## BaCaCd2Ag2 (P-3m1), on the lattice of BaCaAu2Ag2
GGA-PBEsol results
phonon-limited basal-plane resistivity at 300 K: 19.05 micro-ohm cm
phonon-induced electrical resistivity in the c direction at 300 K: 50.33 micro-ohm cm
electron-phonon coupling strength λ: 0.402
electron mean free path at 300 K: 6.707 nm

## AlCNbZr (No. 164)
r²SCAN results
phonon-limited basal-plane resistivity at 300 K: 33.17 micro-ohm cm
phonon-induced electrical resistivity in the c direction at 300 K: 59.01 micro-ohm cm
electron-phonon coupling strength λ: 0.352
electron mean free path at 300 K: 7.311 nm

## AgCuTi$_4$ (No. 123), lattice fixed to that of Ti$_4$AuAg
r²SCAN results
phonon-limited basal-plane resistivity at 300 K: 43.84 micro-ohm cm
phonon-induced electrical resistivity in the c direction at 300 K: 58.39 micro-ohm cm
electron-phonon coupling strength λ: 0.350
electron mean free path at 300 K: 4.719 nm

## Hf$_2$NPd (No. 166)
r²SCAN results
phonon-limited basal-plane resistivity at 300 K: 28.99 micro-ohm cm
phonon-induced electrical resistivity in the c direction at 300 K: 70.02 micro-ohm cm
electron-phonon coupling strength λ: 0.607
electron mean free path at 300 K: 3.631 nm

## O$_2$SbSc$_4$Te (No. 187)
r²SCAN results
phonon-limited basal-plane resistivity at 300 K: 52.20 micro-ohm cm
electron mean free path at 300 K: 3.581 nm

## CuO (No. 131)
GGA-PBEsol results
phonon-limited basal-plane resistivity at 300 K: 42.84 micro-ohm cm
phonon-induced electrical resistivity in the c direction at 300 K: 22.32 micro-ohm cm
electron-phonon coupling strength λ: 0.422
electron mean free path at 300 K: 3.794 nm

## AgCu$_2$Y$_3$ (No. 123), lattice fixed to that of Y$_3$Au$_2$Ag
GGA-PBEsol results
phonon-limited basal-plane resistivity at 300 K: 26.02 micro-ohm cm
phonon-induced electrical resistivity in the c direction at 300 K: 30.95 micro-ohm cm
electron-phonon coupling strength λ: 0.435
electron mean free path at 300 K: 5.294 nm

## fluorite-type CoSi$_2$, +2% (001) biaxial strain, out-of-plane dimension fixed
GGA-PBEsol results
phonon-limited basal-plane resistivity at 300 K: 10.38 micro-ohm cm
phonon-induced electrical resistivity in the c direction at 300 K: 10.78 micro-ohm cm
electron-phonon coupling strength λ: 0.410
electron mean free path at 300 K: 9.555 nm
lab value: unstrained CoSi2 (Fm-3m): resistivity 15 μΩ cm (single crystal, 298 K, high residual resistivity from defects)

## InBSb2 (P-4m2), +1.6% uniaxial strain along [001], other dimensions held
GGA-PBEsol results
remark: doubtful
phonon-limited basal-plane resistivity at 300 K: 71.08 micro-ohm cm
phonon-induced electrical resistivity in the c direction at 300 K: 79.44 micro-ohm cm
electron-phonon coupling strength λ: 0.180
electron mean free path at 300 K: 11.87 nm

## Ag$_2$AuZn (No. 139), lattice fixed to that of AuCu$_2$Zn
GGA-PBEsol results
phonon-limited basal-plane resistivity at 300 K: 2.744 micro-ohm cm
phonon-induced electrical resistivity in the c direction at 300 K: 2.779 micro-ohm cm
electron-phonon coupling strength λ: 0.199
electron mean free path at 300 K: 29.56 nm

## ZrVW (P4/nmm), on the lattice of TiVW
GGA-PBEsol results
phonon-limited basal-plane resistivity at 300 K: 26.18 micro-ohm cm
phonon-induced electrical resistivity in the c direction at 300 K: 49.04 micro-ohm cm
electron-phonon coupling strength λ: 1.029
electron mean free path at 300 K: 2.450 nm

## CuRu$_2$Ta (No. 119)
r²SCAN results
remark: doubtful
phonon-limited basal-plane resistivity at 300 K: 84.72 micro-ohm cm
phonon-induced electrical resistivity in the c direction at 300 K: 108.2 micro-ohm cm
electron-phonon coupling strength λ: 1.291
electron mean free path at 300 K: 1.462 nm